Relaxed structures from a DFT study of cleavage through a sheet of Ru on Ti sites in the (100) plane of TiN (Fm-3m); 2.79 Ru per nm² or 1 per 4 primitive cells of the plane, neutral cell, cut between atomic planes 2.12 Å apart, with Ti and N outermost on both sides

They can include metastable forms, forms that only their symmetry keeps from distorting, and reference structures, such as a clean host or a free molecule. Many lattices were held, and may come from another functional. Learned potentials proposed many of the starting structures, and made any amorphous part.

A slab (24 N, 1 Ru and 23 Ti atoms), relaxed in r2SCAN with the first 16 atoms held:
48
Lattice="5.9841 0 0 0 5.9841 0 0 0 23.1" pbc="T T F"
N 1.496 1.495 10.481
N 4.488 1.495 10.481
Ti 0 2.991 10.481
Ti 2.992 2.991 10.481
N 1.496 4.487 10.481
N 4.488 4.487 10.481
Ti 0 5.983 10.481
Ti 2.992 5.983 10.481
Ti 1.496 1.495 12.597
Ti 4.488 1.495 12.597
N 0 2.991 12.597
N 2.992 2.991 12.597
Ti 1.496 4.487 12.597
Ti 4.488 4.487 12.597
N 0 5.983 12.597
N 2.992 5.983 12.597
N 1.496 1.495 6.217
N 4.488 1.495 6.185
N 1.496 4.487 6.185
N 4.488 4.487 6.221
Ti 0.002 0 6.366
Ti 2.991 0 6.366
Ti 0.002 2.99 6.366
Ti 2.991 2.99 6.366
Ti 4.488 1.495 8.345
Ti 1.496 4.487 8.345
Ti 1.496 1.495 8.422
N 0 2.991 8.353
N 2.992 2.991 8.353
Ti 4.488 4.487 8.417
N 0 5.983 8.353
N 2.992 5.983 8.353
N 4.488 4.487 14.626
N 1.496 1.495 14.731
Ti 3.019 3.018 14.723
Ti 5.958 3.018 14.723
Ti 3.019 5.957 14.723
Ti 5.958 5.957 14.723
N 4.488 1.495 14.755
N 1.496 4.487 14.755
Ti 1.496 1.495 16.723
Ti 4.488 1.495 16.736
Ti 1.496 4.487 16.736
Ru 4.488 4.487 16.703
N 0.046 0.045 16.889
N 2.946 0.045 16.889
N 0.046 2.945 16.889
N 2.946 2.945 16.889

A slab (24 N, 1 Ru and 23 Ti atoms, net moment 0.9 μB), relaxed in r2SCAN with the first 16 atoms held:
48
Lattice="5.9841 0 0 0 5.9841 0 0 0 23.1" pbc="T T F"
N 1.496 1.495 10.481
N 4.488 1.495 10.481
Ti 0 2.991 10.481
Ti 2.992 2.991 10.481
N 1.496 4.487 10.481
N 4.488 4.487 10.481
Ti 0 5.983 10.481
Ti 2.992 5.983 10.481
Ti 1.496 1.495 12.597
Ti 4.488 1.495 12.597
N 0 2.991 12.597
N 2.992 2.991 12.597
Ti 1.496 4.487 12.597
Ti 4.488 4.487 12.597
N 0 5.983 12.597
N 2.992 5.983 12.597
N 1.496 1.495 6.221
N 4.488 1.495 6.185
N 1.496 4.487 6.185
N 4.488 4.487 6.222
Ti 0.001 0 6.368
Ti 2.991 0 6.368
Ti 0.001 2.99 6.368
Ti 2.991 2.99 6.368
Ti 4.488 1.495 8.348
Ti 1.496 4.487 8.348
Ti 1.496 1.495 8.426
N 0 2.991 8.352
N 2.992 2.991 8.352
Ti 4.488 4.487 8.421
N 0 5.983 8.352
N 2.992 5.983 8.352
N 4.488 4.487 14.592
N 1.496 1.495 14.746
N 4.488 1.495 14.747
Ti 3.021 3.02 14.727
Ti 5.956 3.02 14.727
N 1.496 4.487 14.747
Ti 3.021 5.955 14.727
Ti 5.956 5.955 14.727
Ti 1.496 1.495 16.737
Ti 4.488 1.495 16.725
Ti 1.496 4.487 16.725
Ru 4.488 4.487 16.76
N 0.047 0.046 16.885
N 2.945 0.046 16.885
N 0.047 2.944 16.885
N 2.945 2.944 16.885

A periodic cell of the crystal with a sheet of the guest (RuTi23N24), relaxed in r2SCAN:
{"group": "P4/mmm", "cell": {"a": 5.984, "c": 12.723}, "sites": [["N", "1a", 0, 0, 0], ["N", "1c", 0.5, 0.5, 0], ["N", "2f", 0, 0.5, 0], ["N", "2g", 0, 0, 0.3341], ["N", "2h", 0.5, 0.5, 0.3306], ["N", "4i", 0, 0.5, 0.3347], ["N", "4k", 0.2457, 0.2457, 0.5], ["N", "8r", 0.2504, 0.2504, 0.1664], ["Ru", "1d", 0.5, 0.5, 0.5], ["Ti", "1b", 0, 0, 0.5], ["Ti", "2e", 0, 0.5, 0.5], ["Ti", "2g", 0, 0, 0.1672], ["Ti", "2h", 0.5, 0.5, 0.1616], ["Ti", "4i", 0, 0.5, 0.1694], ["Ti", "4j", 0.2496, 0.2496, 0], ["Ti", "8r", 0.2477, 0.2477, 0.3323]]}
